Calculated properties

Calculations on Sc₄Y₃N₇ [R3̄m] (R-3m order with 43% unlike pairs) with DFT-PBE yield a density of 5.011 g/cm³, a mean distance to the nearest neighbour of 2.326 Å, a lattice constant a of 3.317 Å and a lattice constant c of 56.82 Å.
With PBE+D3(BJ), we obtain for InAlO3 [R3m] a lattice constant a of 3.155 Å, a lattice constant c of 20.91 Å, a density of 5.243 g/cm³ and a mean distance to the nearest neighbour of 1.992 Å.
Calculations on TiHfSe₄ [I4₁/amd] with DFT-PBEsol yield a density of 5.979 g/cm³, a mean distance to the nearest neighbour of 2.387 Å, a lattice constant a of 8.812 Å, a lattice constant c of 7.757 Å and a mean distance from the Se site to its first shell of neighbours of 2.327 Å.
With DFT-r2SCAN, we obtain for Sn₂Cu₅Ag [Pmm2] (-1.6% biaxial strain in the (001) plane) a volume of 14.8 Å³/atom.